Task: estimate the r²SCAN result for HfNb3 (space group Immm) (remark: metallic, and in good metals electrons carry most of the heat).
Answer: K/G 3.67, longitudinal wave speed c_L 4.53 km s⁻¹, transverse speed of sound 2.03 km s⁻¹, v_m 2.29 km s⁻¹, Debye temperature T_D 255 K and minimum lattice thermal conductivity 0.67 W/(m K)

Q: What does r²SCAN give for K2Ca2IrO6 (space group C2/m)?
A: The maximum local spin magnetic moment μ_spin within a sphere is 1.21 μB.

Task: estimate the r²SCAN result for MgZn2TeO6 (space group C2/c).
Answer: splitting of the top two valence bands 0.00 eV

Q: What does r²SCAN give for elpasolite Cs2KYbF6?
A: The total magnetic moment per atom is 0.10 μB/atom.

Q: What does HSE give for C8H10N14O4 (space group P-1)?
A: The theoretical E_g (direct) is 3.24 eV and the theoretical band gap in the presence of spin-orbit coupling is 2.89 eV.

Task: estimate the HSE result for C4H10Sb (space group P-1).
Answer: theoretical E_g (direct) 1.88 eV, theoretical band gap in the presence of spin-orbit coupling 1.87 eV and theoretical direct gap E_g,dir with spin-orbit coupling included 1.87 eV

Task: estimate the r²SCAN result for CoAuSnSe3 (space group Cmcm).
Answer: number of electrons in occupied 3d states per Co atom 7.7, E_F-referenced center of mass of the occupied Co 3d partial DOS -1.61 eV, number of electrons in occupied 5d states per Au atom 9.6, E_F-referenced center of mass of the occupied Au 5d partial DOS -4.35 eV, number of electrons in occupied 5s states per Sn atom 1.6 and E_F-referenced center of mass of the occupied Sn 5s partial DOS -6.68 eV

Q: What does r²SCAN give for Sc2Mn3Ni (space group C2/m) (remark: metallic, and in good metals electrons carry most of the heat)?
A: The K/G is 1.47, the longitudinal wave speed c_L is 5.14 km s⁻¹, the transverse speed of sound is 3.07 km s⁻¹, the v_m is 3.39 km s⁻¹, the Debye temperature T_D is 401 K and the minimum lattice thermal conductivity is 0.99 W/(m K).

Q: What does r²SCAN give for Sr2Cu3AuAl4 (space group P-4m2)?
A: The worst-axis resistivity scaling figure of merit ρ_0 × λ is 26.2 ×10⁻¹⁶ Ω m².

Task: estimate the r2SCAN+rVV10 result for La4GaAsSe2 (space group P2/m).
Answer: C46 21.0 GPa

Q: What does r2SCAN+rVV10 give for Ag2SnSe3 (space group Fdd2)?
A: The K/G is 3.90, the longitudinal wave speed c_L is 2.99 km s⁻¹, the transverse speed of sound is 1.31 km s⁻¹, the v_m is 1.48 km s⁻¹, the Debye temperature T_D is 148 K and the minimum lattice thermal conductivity is 0.35 W/(m K).

Task: estimate the r2SCAN+rVV10 result for stannite Cu2CdSnTe4.
Answer: number of electrons in occupied 5p states per Sn atom 2.2, number of electrons in occupied 5s states per Te atom 1.8, VBM-referenced center of mass of the occupied Te 5s partial DOS -11.76 eV, number of electrons in occupied 5p states per Te atom 4.6 and VBM-referenced center of mass of the occupied Te 5p partial DOS -3.22 eV

Q: What does r²SCAN give for Sc3Sn2 (space group P4/mbm)?
A: The worst-axis resistivity scaling figure of merit ρ_0 × λ is 35.0 ×10⁻¹⁶ Ω m².

Q: What does r²SCAN give for ScTiAu4Ga2 (space group P4/mmm)?
A: The formation energy from the elements is -0.48 eV per atom.

Q: What does r²SCAN give for ScZrGe2 (space group P2/c)?
A: The formation energy from the elements is -0.88 eV per atom.

Q: What does r²SCAN give for MgAu8Al2 (space group P-1)?
A: The number of electrons in occupied 5d states per Au atom is 9.7, the E_F-referenced center of mass of the occupied Au 5d partial DOS is -4.92 eV, the number of electrons in occupied 3p states per Al atom is 2.6 and the E_F-referenced center of mass of the occupied Al 3p partial DOS is -4.35 eV.

Q: What does r²SCAN give for Ba3In4Ge4 (space group Immm)?
A: The ⟨q_Bader⟩(Ba) is 1.21 e, the ⟨q_Bader⟩(In) is 0.00 e and the ⟨q_Bader⟩(Ge) is -0.91 e.

Q: What does r2SCAN + spin-orbit coupling give for manganese titanate (MnTiO3) (space group C2/m)?
A: The MAE/V is 0.23 MJ/m³ and the magnetic anisotropy energy (MAE) is 0.085 meV per magnetic atom.

Task: estimate the r2SCAN+rVV10 result for AuRhTe4 (space group C2/m).
Answer: g(E_F) 0.33 per eV per atom

Task: estimate the r²SCAN result for Ta2VMo6 (space group C2/m).
Answer: size of the V NMR quadrupolar coupling C_Q 0.988 MHz and highest zero-field quadrupole resonance frequency of the V nuclei 0.209 MHz

Task: estimate the r2SCAN+U result for K4Cu3(HAsO4)2(AsO4)2 (space group P21/c).
Answer: number of electrons in occupied 3p states per K atom 6.0, VBM-referenced center of mass of the occupied K 3p partial DOS -11.30 eV, number of electrons in occupied 3d states per Cu atom 9.2, VBM-referenced center of mass of the occupied Cu 3d partial DOS -3.01 eV, number of electrons in occupied 1s states per H atom 0.4 and VBM-referenced center of mass of the occupied H 1s partial DOS -6.96 eV

Task: estimate the r²SCAN result for BaPt2Cu3 (space group P6/mmm).
Answer: theoretical band gap in the presence of spin-orbit coupling 0.00 eV

Q: What does r2SCAN+U give for SrCuPdF6 (space group C2)?
A: The spin splitting between the valence band edges is 0.37 eV and the spin splitting between the conduction band edges is 2.16 eV.

Task: estimate the r2SCAN+rVV10 result for Ag2ScGaSe4 (space group I-4).
Answer: energy above hull (E_hull) 101 meV atom⁻¹, E_coh 3.85 eV per atom and crystal density 5.19 g/cc

Q: What does r²SCAN give for FeCu3 (space group P-6m2)?
A: The number of electrons in occupied 3d states per Fe atom is 6.8, the E_F-referenced center of mass of the occupied Fe 3d partial DOS is -2.79 eV, the number of electrons in occupied 3d states per Cu atom is 9.8 and the E_F-referenced center of mass of the occupied Cu 3d partial DOS is -3.04 eV.

Task: estimate the r2SCAN+U result for Rb4NpPu3O12 (space group I4/mmm).
Answer: number of electrons in occupied 4p states per Rb atom 5.9, VBM-referenced center of mass of the occupied Rb 4p partial DOS -9.07 eV, number of electrons in occupied 6d states per Np atom 1.7, VBM-referenced center of mass of the occupied Np 6d partial DOS -3.20 eV, number of electrons in occupied 5f states per Np atom 3.5 and VBM-referenced center of mass of the occupied Np 5f partial DOS -1.68 eV

Task: estimate the r2SCAN+rVV10 result for K6OBr2Cl2 (space group C2/m).
Answer: energy above hull (E_hull) 42 meV atom⁻¹, E_coh 3.11 eV per atom and crystal density 2.21 g/cc

Task: estimate the r2SCAN+U+rVV10 result for NaAgMnBr4 (space group Imma).
Answer: splitting between the top valence band and the next same-spin band 0.00 eV

Q: What does r²SCAN give for TiPt9Ga2 (space group P4/mmm)?
A: The imaginary part of the dielectric constant due to interband transitions at 0.5 eV is 20, the imaginary part of the dielectric constant due to interband transitions at 0.75 eV is 25, the imaginary part of the dielectric constant due to interband transitions at 1 eV is 34, the imaginary part of the dielectric constant due to interband transitions at 1.25 eV is 38, the imaginary part of the dielectric constant due to interband transitions at 1.5 eV is 33 and the imaginary part of the dielectric constant due to interband transitions at 2 eV is 39.

Q: What does r2SCAN+rVV10 give for InCrTe2 (space group P-3m1)?
A: The magnitude of m_s(Cr) with SOC is 3.40 μB.

Task: estimate the r²SCAN result for CsLi3(NO3)4 (space group R32).
Answer: shortest N–O bond length 1.24 Å, shortest Li–O bond length 2.05 Å and shortest Cs–O bond length 2.89 Å

Q: What does r²SCAN give for Nb2Fe5GeB2 (space group P4/mbm)?
A: The plasma frequency is 1.96 eV, the √⟨v_F²⟩ is 2.00 ×10⁵ m/s, the interconnect figure of merit ρλ is 27.9 ×10⁻¹⁶ Ω m², the minimum plasma frequency is 1.42 eV, the largest principal plasma frequency is 2.74 eV and the ρλ product along the best axis is 14.5 ×10⁻¹⁶ Ω m².